When Cu5Au6Zn (space group Immm) is calculated with r2SCAN, the imaginary dielectric function ε2 (interband only) at 0.5 eV is 20, the imaginary dielectric function ε2 (interband only) at 0.75 eV is 12, the imaginary dielectric function ε2 (interband only) at 1 eV is 6.5, the imaginary dielectric function ε2 (interband only) at 1.25 eV is 3.1, the imaginary dielectric function ε2 (interband only) at 1.5 eV is 2.0 and the imaginary dielectric function ε2 (interband only) at 2 eV is 4.7.

We ran r2SCAN on Y8PdGa2 (space group C2/m) and found that its imaginary dielectric function ε2 (interband only) at 0.5 eV is 64, its imaginary dielectric function ε2 (interband only) at 0.75 eV is 39, its imaginary dielectric function ε2 (interband only) at 1 eV is 34, its imaginary dielectric function ε2 (interband only) at 1.25 eV is 28, its imaginary dielectric function ε2 (interband only) at 1.5 eV is 23 and its imaginary dielectric function ε2 (interband only) at 2 eV is 18.

When Y2Pd3Ge2 (space group C2/m) is calculated with r2SCAN, the imaginary dielectric function ε2 (interband only) at 3 eV is 13 and the imaginary dielectric function ε2 (interband only) at 5 eV is 7.3.

When Sr2MgSbO6 (space group Fm-3m) is calculated with r2SCAN, the imaginary dielectric function ε2 (interband only) at 0.5 eV is 8.5, the imaginary dielectric function ε2 (interband only) at 0.75 eV is 3.9, the imaginary dielectric function ε2 (interband only) at 1 eV is 1.8, the imaginary dielectric function ε2 (interband only) at 1.25 eV is 1.3, the imaginary dielectric function ε2 (interband only) at 1.5 eV is 1.7 and the imaginary dielectric function ε2 (interband only) at 2 eV is 0.18.